TASK gives an O vacancy with added N near the interface of amorphous ZrO2 on amorphous Al2O3 (0.1 Å into the amorphous Al2O3 from interface 1) (remark: one site in one model; the defect moves or rebonds away from this site; an unsure charge correction; its depth differs with its charge; the same calculation in HSE06 missed its lab check) a (+5/+1) charge transition level above the a-ZrO2 VBM of 1.12 eV.